V4Mo3Co (space group P4/mmm)
functional: DFT-PBEsol
D(E) averaged from about 0.4 eV below to about 0.4 eV above EF: 0.940 states/eV per atom
spin polarization around the Fermi energy: 8.25 %
maximum spin magnetic moment on a single atom: 0.888 μB

Sr2PtH6 (space group Cmce, no. 64)
functional: LAK
calculated band gap: 1.7 eV